Computed values

At the r2SCAN level, the orthorhombic Hg3SSe2 (100) surface (Cmc21, No. 36) (thickness t = 6.4 Å) shows a calculated direct band gap of 1.426 eV.
According to HSE06, a (11-20)-oriented slab of Ga4AlN2P3 (approximately 7 Å thick, indexed in the unit cell of the ordered structure) has a calculated direct band gap of 2.002 eV.
According to r2SCAN, the orthorhombic CaMgGe (100) surface (Pnma, No. 62) (thickness t = 14.8 Å) has a calculated direct band gap of 0.465 eV.
At the PBEsol level, the (001) surface of LiCaBi (Pnma) (12.6 Å film) shows a calculated direct band gap of 0.603 eV.
According to HSE06, a (010)-oriented slab of AgAlTe2 (~9 Å thick ({110} of the parent cubic lattice), outermost Te replaced by S) has a calculated direct band gap of 2.314 eV.
At the HSEsol level, the rhombohedral Pb2Cd2SnSe5 (100) surface (R-3m, No. 166) (thickness t = 10.7 Å) shows a calculated direct band gap of 0.687 eV.
At the r²SCAN+rVV10 level, the (100) surface of ScTaO4 (Pmn21) (3.9 Å film) shows a calculated direct band gap of 5.361 eV.
According to HSE06, the (11-20) surface of LiLa2TaO6 (R-3) (5.7 Å film) has a calculated direct band gap of 5.197 eV.
At the optB88-vdW level, trigonal K2AgCoH6 (P-3m1, No. 164) shows a calculated direct band gap of 1.784 eV.
According to HSE06, the (001) surface of ZrP2O7 (Pnnm) (10.9 Å film) has a calculated direct band gap of 4.463 eV.
At the HISS+SOC level, the trigonal Pb6STe5 (10-10) surface (P-3m1, No. 164) (thickness t = 11.7 Å) shows a calculated direct band gap of 0.591 eV.
According to HSEsol, the (100) surface of Mg2CdZn2S5 (I-4m2) (7.8 Å film) has a calculated direct band gap of 3.333 eV.
At the r2SCAN level, the tetragonal Al2GeSe (110) surface (I-42d, No. 122) (thickness t = 4.1 Å) shows a calculated direct band gap of 1.764 eV.
At the SCAN level, the monoclinic InAl4As3Sb2 (010) surface (Cm, No. 8) (thickness t = 8.4 Å) shows a calculated direct band gap of 1.456 eV.
At the HSE06 level, the (010) surface of Cd3ZnSe3Te (Cm) (10.7 Å film) shows a calculated direct band gap of 2.253 eV.
At the HISS+SOC level, the rhombohedral NaAgF2 (010) surface (R-3m, No. 166) (thickness t = 9.8 Å) shows a calculated direct band gap of 4.286 eV.
At the HSE06 level, a (100) film of MgSnN2 (about 9 Å thick ({10-10} on the underlying hexagonal axes), with Ge for the outermost Sn) shows a calculated direct band gap of 1.891 eV.
At the r2SCAN level, the (010) surface of KCNSe (P21/c) (7.5 Å film) shows a calculated direct band gap of 4.512 eV.
According to GW (G₀W₀@r²SCAN), a free-standing 2D crystal of rhombohedral SrI2 (R-3m, No. 166) (1-layer slab) has a calculated direct band gap of 7.494 eV.
According to HSE06, the tetragonal CdHg4Se2Te3 (100) surface (I-4m2, No. 119) (thickness t = 6.8 Å) has a calculated direct band gap of 1.142 eV.
At the HISS+SOC level, a free-standing 2D crystal of monoclinic MgPb2I6 (C2/m, No. 12) (N = 2 layers) shows a calculated direct band gap of 2.868 eV.
At the HISS level, the trigonal KNaPH (11-20) surface (P3m1, No. 156) (thickness t = 7.4 Å) shows a calculated direct band gap of 1.395 eV.
Experiment gives bulk Se0.5Te0.5 (alloy, P3121) an optical gap of 0.75 eV (approximate, nominal composition, optical absorption). According to PBEsol, the (001) surface of TeSe (P212121) (5.6 Å film) has a calculated direct band gap of 1.001 eV.
At the HSE06 level, the rhombohedral NaCd4P3 (11-20) surface (R-3m, No. 166) (thickness t = 6.5 Å) shows a calculated direct band gap of 0.663 eV.